First-principles data

| Crystal | Case | Method | Remark | Result |
|---|---|---|---|---|
| H-saturated Si(100)-2×1 (two H per dimer, one on each Si) | band of the bend of SiH bonded to three Si (6 modes per cell) at the reacting site before the step Si-H* + Hf(NEtMe)4 → Si-Hf(NEtMe)3* + HNEtMe, supercell cross-section 1.2 nm² | r²SCAN+rVV10 | - | lowest harmonic frequency in the band 612 cm^-1; harmonic vibrational frequency of the band's highest mode 623 cm^-1 |
| α-cristobalite SiO2(101) slab bearing 4.9 single silanols (≡Si-OH) per square nanometer of surface | band of the torsion of OH bonded to Si (2 modes per cell) at the reacting site before the step Hf-O-H* + HfCl4 → Hf-O-HfCl3* + HCl (earlier: HfCl4 binds at O-H and loses Cl as HCl, then H2O replaces the grafted group's Cl with OH, releasing HCl (three times)), supercell cross-section 1.6 nm² | r²SCAN+rVV10 | such values missed their lab check in r2SCAN+rVV10 | lowest harmonic frequency in the band 814 cm^-1; harmonic vibrational frequency of the band's highest mode 839 cm^-1; harmonic infrared absorption frequency for surface-normal polarisation 816 cm^-1; harmonic IR band position for light polarized parallel to the surface 829 cm^-1 |